Simulation summary

the gas-phase reaction Pt(EtCp)2 → Pt(EtCp) + EtCp by a collision-limit estimate on r2SCAN-D4//PBE0-D3(BJ) (remark: not checked against measurements) => maximum possible log10 k∞ at 200 °C, k∞ in s⁻¹ -12.4, maximum possible log10 k∞ at 300 °C, k∞ in s⁻¹ -6.5, maximum possible log10 k∞ at 400 °C, k∞ in s⁻¹ -2.3
As in place of one N atom 4.3 Å below the TiN(100) surface by rev-vdW-DF2 (remark: this method missed its lab check on pure metals; run without spin, though it may be magnetic) => substitution energy (As taken from gaseous AsH3 minus 3/2 H2, N returned to gaseous NH3 minus 3/2 H2) 4.78 eV